Computed values

ZnS (space group F4̄3m), Frank partial at the edge of a vacancy-type faulted loop, Burgers vector 1/3⟨111⟩, line along ⟨110⟩, fault plane (111), lowest core structure found, dipole array with cores 19 Å apart | DFT-r2SCAN (remark: not checked against measurements) | minimum Zn-S bond length at the Zn core 2.27 Å | maximum Zn–S bond length at the Zn core 2.48 Å | shortest Zn-Zn bond length at the Zn core 2.37 Å | largest Zn–Zn bond distance at the Zn core 2.55 Å